DFT results

MoOF4(a) → MoOF3(a) + F(a) on the Mo(110) surface with a preadsorbed aluminum density of 14.3 atoms/nm², cell cross-section 1.12 nm^2 / r²SCAN+rVV10//rev-vdW-DF2 (remark: the same calculation in rev-vdW-DF2 missed its lab check on clean surfaces' barriers) / transition-state energy referenced to the vapor-phase reactant -3.75 eV / transition-state energy relative to that on the clean surface, both referenced to the gas phase 0.35 eV
reaction Ru(Me-amd)2(CO)2* → Ru(Me-amd)2(CO)* + CO* on Ru(10-15) precovered with 1.8 Me-amd per nm², 1.69 nm² cell, Me-amd: N,N'-dimethylacetamidinate / r²SCAN+rVV10//rev-vdW-DF2 (remark: the same calculation in rev-vdW-DF2 missed its lab check on clean surfaces' barriers; any barrier to entering the layer is left out) / transition-state energy referenced to the vapor-phase reactant -4.20 eV
reaction Rh(acac)(cod)* → Rh(cod)* + acac* on Rh(211) precovered with 11.2 B per nm², 1.78 nm² cell, acac: acetylacetonate, cod: 1,5-cyclooctadiene / rev-vdW-DF2 (remark: this method missed its lab check on clean surfaces' barriers) / transition-state energy referenced to the vapor-phase reactant -2.65 eV
SiH3N(CH3)2(ads) → N(CH3)2(ads) + SiH3(ads) on Si-terminated TiSi2(111) (C54 phase) precovered with 13.2×10¹⁴ F atoms/cm², cell cross-section 1.36 nm^2 / r²SCAN+rVV10//rev-vdW-DF2 (remark: the same calculation in rev-vdW-DF2 missed its lab check on clean surfaces' barriers; the layer has a lower arrangement that the search missed; the barrier may be too high, as the path starts above the reactants' lowest state; the surface itself rearranges; counts from the reactant's rearranged layer; the top may be too high, as its layer is in a higher form than the reactant's; the search may have missed a lower arrangement of the layer; may include a further rebuilding of the surface; the layer is metastable; any barrier to entering the layer is left out) / transition-state energy referenced to the vapor-phase reactant -0.01 eV
transfer of one hydrogen atom from CH3CH2I* to the surface, leaving CH3CHI*, on Ir(111) initially covered with 1.9 Cp rings/nm², cell cross-section 1.61 nm^2 / r²SCAN+rVV10//rev-vdW-DF2 (remark: the same calculation in rev-vdW-DF2 missed its lab check on clean surfaces' barriers; the layer has a lower arrangement that the search missed; any barrier to entering the layer is left out; further bonds break past the saddle) / transition-state energy referenced to the vapor-phase reactant -0.16 eV
reaction AlH2(EtCp)* → AlH(EtCp)* + H* on Al/Ru-terminated RuAl(110) / RPBE//rev-vdW-DF2 (remark: the top lies below the separated reactants or products) / transition-state energy referenced to the vapor-phase reactant -2.39 eV